## GaInO4Zn (R3m, rhombohedral), Cr-on-Ga substitution, ordered model, charge +1, 2 unpaired electrons, no free-carrier scattering, 1e20 defects/cm³
PBEsol (partly with r²SCAN force constants) + T-matrix and Boltzmann transport results
remark: the same calculation in r2SCAN missed its lab check on dopants that give free carriers; the defect's scattering is probably a little low; leaves out scattering by the defect's spin or reorientation; the real, disordered material conducts heat much less well
mean phonon-defect scattering rate from the force-constant change alone (0.5 THz): 0.0049 ns⁻¹

## 4H-SiC (P63mc), Ba on C's site, 4H polytype, hexagonal (h) C site, charge +2, 2 unpaired electrons, no free-carrier scattering, 1e20 defects/cm³
r²SCAN + T-matrix and Boltzmann transport results
remark: this method missed its lab check on dopants that give free carriers; the defect's scattering is probably a little low; leaves out scattering by the defect's spin or reorientation
mean phonon-defect scattering rate from the force-constant change alone (2 THz): 0.36 ns⁻¹
mean phonon-defect scattering rate from the force-constant change alone (3 THz): 2.2 ns⁻¹
mean phonon-defect scattering rate from the force-constant change alone (4 THz): 9.7 ns⁻¹
mean phonon-defect scattering rate from the force-constant change alone (6 THz): 200 ns⁻¹
mean phonon-defect scattering rate from the force-constant change alone (8 THz): 160 ns⁻¹
mean phonon-defect scattering rate from the force-constant change alone (12 THz): 160 ns⁻¹